{"compound": "a-SiO2 (4.1 OH/nm²)", "system": "tricarbonyl(trimethylenemethane)ruthenium adsorbed on a full inhibitor layer of methanesulfonic acid (bound by MeSO3H + OH* → CH3SO3* + H2O; 3.4 per nm²), A = 1.45 nm² per cell", "method": "HSE06-D3(BJ)//r²SCAN+rVV10", "remark": "not checked against measurements; one patch of a glass that a learned potential made; the slab has a lower form", "molecular E_ads, negative for exothermic adsorption [eV]": -0.68}